Calculated properties

| Formula | Case | Method | Remark | Result |
|---|---|---|---|---|
| a-Si$_3$N$_4$ with 4.3 NH$_2$/nm² and 4.3 NH/nm² | reaction N-H* + HfCl4 → N-HfCl3* + HCl at a full inhibitor layer of methanesulfonic acid (bound by MeSO3H + NH2* → CH3SO3* + NH3; 3.4 per nm²), less one molecule per cell,, 1.16 nm² supercell, gas pressure 10 Pa | transition-state theory on rev-vdW-DF2//r2SCAN+rVV10 | not checked against measurements; its edge-sharing tetrahedra may be unusually reactive; one patch of a glass that a learned potential made; the slab has a lower form; with estimated vibrations | Arrhenius activation energy of desorption of the gaseous product (250 °C) 0.35 eV; log10 of the rate constant of desorption of the gaseous product in s⁻¹ (250 °C) 12.4 |
| Co substituting for Si at the Σ3 (112)[1-10] symmetric tilt grain boundary in fluorite CoSi2 | one antisite atom per 1.04 nm² | r²SCAN | not checked against measurements | segregation energy from a substitutional site in bulk CoSi2 (negative if bound) (most stable site) -0.79 eV |
| product complex of the gas-phase reaction Hf(CH3)2Cp2 + SiF(OSiH3)3 → Hf(CH3)Cp2F + Si(CH3)(OSiH3)3 | singlet; second reactant: a molecular model of a fluoride; surface modeled: silica | ωB97X-D3(BJ) | - | entropy at 298 K and 1 bar relative to the separated reactants -189.6 J/(mol K); total Hirshfeld charge on the first reactant's atoms 0.28 e |
| polar orthorhombic (Pca21) Hf0.25Zr0.75O2 with Y on 12.5% of the cation sites and compensating vacancies on 3.12% of the O sites | stress-free, one quasi-random Zr21Hf7Y4O62 cell | PBEsol | not checked against measurements; a more distorted form of the stress-free polar phase is lower | lattice constant a 5.244 Å; lattice constant b 5.096 Å; lattice constant c 5.117 Å |
| gaseous Hf(cyclo[NSiH2NHSiH2])(CH3)2Cp | - | ωB97X-D3(BJ) | - | dipole moment 1.33 D |
| amorphous indium gallium zinc oxide with an atomic ratio of In:Ga:Zn = 2:2:1 | O atom (bonded to 3 In and 1 Ga; 3.77 Å from the defect) at interstitial H (charge +1; as a hydroxyl; nearest metals Zn at 2.5 Å, Zn at 2.6 Å, Ga at 2.7 Å, In at 2.7 Å and In at 2.9 Å) | r²SCAN | not checked against measurements; a learned potential made the glass; without the cell's charged background, about 0.2 eV higher per unit of positive charge; with the core hole its sign may differ | initial-state O 1s binding-energy shift (relative to its element's mean in the defect-free film) 0.27 eV; initial-state O 1s binding-energy shift (relative to the same atom without the defect) 0.28 eV |
| amorphous indium gallium zinc oxide with an atomic ratio of In:Ga:Zn = 2:1:2 | In atom (neighbours O at 2.07, 2.19, 2.26 and 2.61 Å; nearest metal Zn at 2.89 Å; 2.74 Å from the defect) with the most spin in its sphere at an O vacancy holding one H (charge 0; as H on metal; the missing O was bonded to 1 In, 1 Ga and 1 Zn; nearest metals Ga at 1.8 Å, Zn at 1.9 Å, In at 2.7 Å, Zn at 3.0 Å and Zn at 3.3 Å) | HSE06 on r2SCAN geometries | a learned potential made the glass; it may ionize in a larger cell; this form is never the stable one in HSE06 | net s spin on the atom (in its PAW sphere) 0.242 electrons; net p spin on the atom (in its PAW sphere) 0.078 electrons; net d spin on the atom (in its PAW sphere) 0.002 electrons |
| amorphous indium gallium zinc oxide with an atomic ratio of In:Ga:Zn = 1:2:1 | O atom (bonded to 1 In, 1 Ga and 2 Zn at 1.91 to 2.25 Å), defect-free quenched configuration #1 | r²SCAN | such values missed their lab check; a learned potential made the glass | quadrupole coupling C_Q of ¹⁷O 1.99 MHz; field-gradient asymmetry η 0.45 |
| gaseous Fe(guan)2 | guan: N,N'-diisopropyl-2-dimethylamidoguanidinato | ωB97M(2)//PBE0-D3(BJ) | - | energy of the triplet relative to the quintet -0.6 kJ/mol |
| wurtzite ZnO doped with 33.3% Mg on the cation sites | (0001) film, +3% biaxial strain, one Zn$_{32}$Mg$_{16}$O$_{48}$ SQS, single-domain | LDA | not checked against measurements | elastic constant C11 204 GPa; elastic constant C12 115 GPa; elastic constant C13 110 GPa; elastic constant C33 125 GPa; elastic constant C44 51 GPa |
| near-interfacial V_O center in the Al$_2$O$_3$ (amorphous)/β-Ga$_2$O$_3$(-201) stack | 3.1 Å into the β-Ga2O3 from interface 2, at a site bonded to 3 Ga | HSE06 | one site in one model | net spin moment (charge state +1) 1 μB; shortest distance across the vacancy, Ga-Ga (charge state +1) 3.31 Å; largest Hirshfeld spin of one atom, on Ga (charge state +1) 0.44 μB |
| unsupported (100) nanosheet comprising 6 cationic layers of orthorhombic Pca21-HfO$_2$ | polar axis c, 1×2 cell, bare, doped with 1 Si for Hf per 51 Å² cell, dopants in the middle layers | r2SCAN on r2SCAN+rVV10 geometries | not checked against measurements; includes the doped film's leaving its phase | solution energy (taking up α-cristobalite and giving off monoclinic HfO2) 0.439 eV per Si; magnitude of the change on doping in the vacuum-level step 0.08 eV |
| aqueous-phase reaction of HF with SiHF$_2$-SiH$_3$ (Si cluster model) that breaks the Si-Si bond | associative attack at 1 molar etchant, with 3 more water molecules included explicitly | ωB97M-V/SMD//B3LYP-D4 | this method missed its lab check | electronic energy of the reactant complex relative to the separated reactants -26.2 kJ/mol; electronic energy of the first transition state relative to the separated reactants (Si-F forms and 2 H transfers) -22.0 kJ/mol; electronic energy of the intermediate relative to the separated reactants (adduct) -45.3 kJ/mol; electronic energy of the second transition state relative to the separated reactants (Si-Si breaks and H transfer) 34.3 kJ/mol; electronic energy of the product complex relative to the separated reactants -156.4 kJ/mol |
| amorphous TiO$_2$ film surface with an areal OH density of 4.1/nm² | tetrakis(dimethylamido)hafnium adsorbed on a full inhibitor layer of acetic acid (bound by AcOH + OH* → C2H3O2* + H2O; 4.1 per nm²), less one molecule per cell,, 1.46 nm² supercell, gas pressure 10 Pa | transition-state theory on r2SCAN+rVV10 | not checked against measurements; one patch of a glass that a learned potential made; with estimated vibrations | log10 of the equilibrium fractional coverage by the intact molecule, ignoring reactions (250 °C) -9.7 |
| gas-phase dissociative ionization e⁻ + SiCl(OEt) → SiCl⁺ + OEt + 2 e⁻ | - | ωB97M-V//ωB97X-D3(BJ) | not checked against measurements; a structure keeps a stray imaginary mode | thermochemical threshold energy at 0 K 11.94 eV |
| the gas-phase reaction Hf(CH3O)3Cp + Si(OH)2(OSiH3)2 → Hf(OSi(OH)(OSiH3)2)(CH3O)3 + CpH | second reactant: a molecular model of a geminal silanol; surface modeled: silica | r2SCAN-D4//ωB97X-D3(BJ) | not checked against measurements | reaction enthalpy at 298 K -21.0 kJ/mol |
| an isolated pair of neutral N and Na atoms | lowest electronic state found, relative to the separate atoms | scalar-relativistic ωB97M-V | not checked against measurements | interaction energy (1.3 Å apart) 6.422 eV; interaction energy (1.4 Å apart) 4.426 eV; interaction energy (1.5 Å apart) 2.444 eV; interaction energy (1.6 Å apart) 1.090 eV; interaction energy (1.8 Å apart) -0.294 eV; interaction energy (2 Å apart) -0.970 eV |
| oxygen vacancy with incorporated hydrogen near the interface between amorphous SiO$_2$ and the amorphous InGaZnO$_4$ beneath it | 6.4 Å into the a-InGaZnO$_4$ from interface 1 | HSE06 | one site in one model | net spin moment (charge state +1) 0.00 μB; length of the H atom's shortest bond, to Ga (charge state +1) 1.663 Å; intrinsic atomic orbital (IAO) charge of the H atom (charge state +1) -0.21 e |
| fragmentation of surface-bound CH$_2$CCH into CH$_2$C and CH adsorbates on NiSi(010) (Ni and Si in the terminating layer, unit cell edges b < a < c) | - | RPBE//rev-vdW-DF2 | not checked against measurements | reaction energy (each species adsorbed separately) 0.05 eV |
| splitting of the Si–Cl bond in SiH(SiH$_3$)$_2$–Cl (a cluster mimicking Si after halogen-based etching) on reaction with HF under aqueous conditions | associative attack at 1 molar etchant, with 3 more water molecules included explicitly | LC-ωPBE-D3(BJ)/SMD//B3LYP-D4 | this method missed its lab check; the change with temperature is unreliable | log10 of the Eyring rate per bond in s⁻¹ (80 °C, 1 mol/L of etchant) 6.4 |
| CHCHCHC adsorbed on Si-terminated NbSi2(10-12) | - | rev-vdW-DF2 | this method missed its lab check | formation energy (against CH4(g) and H2(g)) 3.68 eV |
| wurtzite AlN alloyed with Mg and Hf at 16.7% and 16.7% of the cation sites, respectively | fully relaxed Al$_{32}$Mg$_8$Hf$_8$N$_{48}$ supercell, one special quasi-random structure | r2SCAN+rVV10 | - | effective coordination number of N 3.8; mean bond length of N 1.940 Å |
| gaseous FeCp(NH2)⁻ | quartet, anion of: amido(cyclopentadienyl)iron | ωB97X-D3(BJ) | - | Hirshfeld charge on the Fe atom -0.01 e; Hirshfeld charge on the cyclopentadienyl ligand -0.58 e; Hirshfeld charge on the amido ligand -0.41 e; Hirshfeld spin population on the Fe atom 2.88; Hirshfeld spin population on the cyclopentadienyl ligand 0.06; Hirshfeld spin population on the amido ligand 0.06 |
| InGaZnO$_4$ in the amorphous state | O atom (bonded to 1 In and 2 Ga; 1.96 Å from the defect) at an O vacancy holding two H (charge +2; as one H on metal and a hydroxyl; the missing O was bonded to 1 In and 2 Ga; nearest metals Ga at 1.9 Å, Ga at 2.1 Å, In at 2.3 Å, Zn at 2.9 Å and Zn at 3.1 Å) | r²SCAN | such values missed their lab check; a learned potential made the glass; includes a lasting rearrangement of the glass | quadrupole coupling C_Q of ¹⁷O 5.13 MHz; field-gradient asymmetry η 0.28 |